{"compound": "hexagonal ScPd6Si2", "space_group": "P-62m, No. 189", "method": "PBEsol", "bulk elastic modulus [GPa]": 172}
{"compound": "triclinic C2H8ClN5O", "space_group": "P-1, No. 2", "system": "uniaxially strained by -4.5% along [001]", "method": "r²SCAN+D4", "remark": "doubtful", "harmonic mean of the directional hole effective masses [mₑ]": 5.492}
{"compound": "orthorhombic AgNCO", "space_group": "Cmcm, No. 63", "system": "under 4 GPa", "method": "r²SCAN+D3(BJ)", "maximum distance from O to its first-shell neighbors [Å]": 1.241, "ΔV/V_0 [%]": -11.48}
{"compound": "Cd2Al", "space_group": "Immm", "method": "PET-MAD-S 1.6 (machine-learned potential)", "volume per atom [Å^3/atom]": 19.9}
{"compound": "tetragonal MnIr3", "space_group": "I4/mmm, No. 139", "system": "parallel magnetic moments", "method": "HISS", "calculated band gap [eV]": 0.00}
{"compound": "Zr3GeO8", "space_group": "I-42m", "system": "at 3 GPa", "method": "HSE06", "calculated E_g^dir [eV]": 6.027, "harmonic mean of the directional hole effective masses [mₑ]": 1.881}
{"compound": "cubic MnPtNiGa", "space_group": "F-43m, No. 216", "system": "under 12 GPa", "method": "PBEsol", "lattice constant a [Å]": 5.843, "volumetric mass density [g/cm³]": 12.60, "⟨d_NN⟩ [Å]": 2.530, "shortest Ni–neighbor distance in the first coordination shell [Å]": 2.530, "maximum distance from Ni to its first-shell neighbors [Å]": 2.530, "ΔV/V_0 [%]": -5.378}
{"compound": "W3MoSe4Te4", "space_group": "Cm", "system": "+2% uniaxial strain along [100], other dimensions held", "method": "r²SCAN+D3(BJ)", "remark": "doubtful", "harmonic mean of the directional hole effective masses [mₑ]": 1.241}
{"compound": "orthorhombic TiV2W", "space_group": "Immm, No. 71", "system": "biaxial ε_∥ = -3%, (100) plane", "method": "HSE12s", "volume per atom [Å^3/atom]": 14.4}
{"compound": "monoclinic Ga2Al4N5As", "space_group": "Cm, No. 8", "method": "r2SCAN", "volume per atom [Å^3/atom]": 12.3}
{"compound": "rhombohedral Ca2N (dicalcium nitride)", "space_group": "R-3m, No. 166", "method": "HSE06+D3(BJ)", "wavenumber of the lowest-lying optical phonon at the Brillouin zone centre (negative if imaginary) [cm⁻¹]": 180.6}
{"compound": "monoclinic Mo6MnFeAl4C4", "space_group": "Cm, No. 8", "system": "uniaxially strained by +0.8% along [010]", "method": "MACE-MPA-0 (machine-learned potential)", "volume per atom [Å^3/atom]": 12.6}
{"compound": "tetragonal YScAl2N4", "space_group": "I-4m2, No. 119", "method": "PBEsol", "remark": "doubtful", "conduction-band effective mass [mₑ]": 0.35}
{"compound": "cubic CsNa2Bi", "space_group": "Fm-3m, No. 225", "method": "HSE06", "volume per atom [Å^3/atom]": 34.2}
{"compound": "Ag2Cu3", "space_group": "R-3m", "method": "PET-OMat-S (machine-learned potential)", "formation enthalpy [eV per atom]": 0.10}
{"compound": "monoclinic Y4CoNi3Sn2", "space_group": "Cm, No. 8", "method": "r2SCAN", "volume per atom [Å^3/atom]": 20.1}